Computed values

Q: What does r2SCAN give for an In atom (bonded to 5 O at 2.11 to 2.29 Å) in amorphous InGaZnO4 of low density (4.75 g/cm³) (defect-free, quenched sample 1) (remark: such values missed their lab check, which had only other elements; a learned potential made the glass; the sign means little, as η is near 1)?
A: The C_Q (e²qQ/h) of ¹¹⁵In is -293 MHz and the asymmetry parameter of the nuclear quadrupole interaction is 0.95.

Task: estimate the r2SCAN result for an In atom (bonded to 6 O; 2.39 Å from the defect) at an O vacancy (charge +2; the missing O was bonded to 2 In and 1 Ga; nearest metals Ga at 2.1 Å, In at 2.4 Å, In at 2.7 Å, Ga at 3.0 Å and Ga at 3.4 Å) in amorphous indium gallium oxide with an atomic In:Ga ratio of 1:2 (remark: such values missed their lab check, which had only other elements; a learned potential made the glass).
Answer: C_Q (e²qQ/h) of ¹¹⁵In -192 MHz and asymmetry parameter of the nuclear quadrupole interaction 0.45

Task: estimate the r2SCAN result for an In atom (bonded to 6 O at 2.09 to 2.32 Å) in amorphous In-Ga-Zn-O (In:Ga:Zn = 3:1:2) (defect-free, quenched sample 7) (remark: such values missed their lab check, which had only other elements; a learned potential made the glass).
Answer: C_Q (e²qQ/h) of ¹¹⁵In 233 MHz and asymmetry parameter of the nuclear quadrupole interaction 0.47

Q: What does r2SCAN give for an In atom (bonded to 6 O at 2.11 to 2.29 Å) in amorphous In₂O₃ (defect-free, quenched sample 1) (remark: such values missed their lab check, which had only other elements; a learned potential made the glass; the sign means little, as η is near 1)?
A: The C_Q (e²qQ/h) of ¹¹⁵In is -134 MHz and the asymmetry parameter of the nuclear quadrupole interaction is 1.

Q: What does HSE06 on r2SCAN geometries give for an In atom (bonded to 6 O; 4.00 Å from the defect) at interstitial H (charge -1; as H on metal; nearest metals Ga at 1.6 Å, In at 2.7 Å, Zn at 2.8 Å, In at 3.1 Å and Ga at 3.5 Å) in amorphous In-Ga-Zn-O (In:Ga:Zn = 2:2:1) (remark: such values missed their lab check, which had only other elements; a learned potential made the glass; usually not the lowest form at this charge; includes a lasting rearrangement of the glass)?
A: The C_Q (e²qQ/h) of ¹¹⁵In is 257 MHz.

Q: What does r2SCAN give for an In atom (bonded to 5 O at 2.01 to 2.23 Å) in amorphous In-Ga-Zn-O (In:Ga:Zn = 1:2:1) (defect-free, quenched sample 4) (remark: such values missed their lab check, which had only other elements; a learned potential made the glass)?
A: The C_Q (e²qQ/h) of ¹¹⁵In is -267 MHz and the asymmetry parameter of the nuclear quadrupole interaction is 0.73.

Task: estimate the LAK on r2SCAN geometries result for an In atom (bonded to 5 O; 3.69 Å from the defect) at interstitial H (charge -1; as H on metal; nearest metals Ga at 1.6 Å, In at 2.5 Å, In at 2.7 Å, Ga at 3.2 Å and Ga at 3.3 Å) in amorphous In-Ga-Zn oxide (In:Ga:Zn = 3:2:1) (remark: such values missed their lab check, which had only other elements; a learned potential made the glass; usually not the lowest form at this charge; includes a lasting rearrangement of the glass).
Answer: C_Q (e²qQ/h) of ¹¹⁵In 77 MHz

Q: What does HSE06 on r2SCAN geometries give for an In atom (bonded to 5 O at 2.02 to 2.17 Å) in amorphous In-Ga-Zn oxide (In:Ga:Zn = 2:1:1) (defect-free, quenched sample 2) (remark: such values missed their lab check, which had only other elements; a learned potential made the glass)?
A: The C_Q (e²qQ/h) of ¹¹⁵In is -273 MHz.

Q: What does LAK on r2SCAN geometries give for an In atom (bonded to 6 O; 3.68 Å from the defect) at interstitial H (charge -1; as H on metal; nearest metals In at 1.8 Å, In at 2.0 Å, Ga at 2.4 Å, In at 2.9 Å and In at 3.5 Å) in amorphous In-Ga oxide (In:Ga = 3:1) (remark: such values missed their lab check, which had only other elements; a learned potential made the glass; usually not the lowest form at this charge; includes a lasting rearrangement of the glass)?
A: The C_Q (e²qQ/h) of ¹¹⁵In is 111 MHz.

Task: estimate the HSE06 on r2SCAN geometries result for an In atom (bonded to 5 O; 3.12 Å from the defect) at interstitial H (charge -1; as H on metal; nearest metals Zn at 1.7 Å, In at 2.0 Å, Ga at 2.5 Å, Zn at 3.0 Å and In at 3.1 Å) in amorphous In-Ga-Zn oxide (In:Ga:Zn = 4:2:3) (remark: such values missed their lab check, which had only other elements; a learned potential made the glass; usually not the lowest form at this charge; includes a lasting rearrangement of the glass).
Answer: C_Q (e²qQ/h) of ¹¹⁵In 179 MHz

Q: What does HSE06 on r2SCAN geometries give for an In atom (bonded to 4 O; to 5 O without the defect; 3.05 Å from the defect) at interstitial H (charge -1; as a hydroxyl; nearest metals Ga at 2.4 Å, In at 2.5 Å, Ga at 2.6 Å, In at 2.6 Å and In at 2.7 Å) in amorphous indium gallium oxide with an atomic In:Ga ratio of 2:1 (remark: such values missed their lab check, which had only other elements; a learned potential made the glass; metals trap two of the electrons, and in HSE06 such forms are almost never as stable as charge +1)?
A: The C_Q (e²qQ/h) of ¹¹⁵In is -194 MHz.

Task: estimate the r2SCAN result for an In atom (bonded to 6 O; 2.61 Å from the defect) at interstitial H (charge +1; as a hydroxyl; nearest metals In at 2.6 Å, In at 2.7 Å, In at 2.7 Å, In at 3.0 Å and Ga at 3.0 Å) in amorphous In-Ga oxide (In:Ga = 1:1) (remark: such values missed their lab check, which had only other elements; a learned potential made the glass; includes a lasting rearrangement of the glass).
Answer: C_Q (e²qQ/h) of ¹¹⁵In -97 MHz and asymmetry parameter of the nuclear quadrupole interaction 0.67